With r²SCAN, we obtain for the Ni-doped Σ17(530)[001] symmetric tilt grain boundary in bcc Mo (on Mo sites, solute coverage 1.15 atoms/nm²) a smallest distance between an nickel atom and any molybdenum atom of 2.42 Å, a Bader charge qB of the Ni impurity of -0.64 e and an extra boundary-normal displacement of the grains compared with the clean boundary (positive = expansion) of -0.06 Å.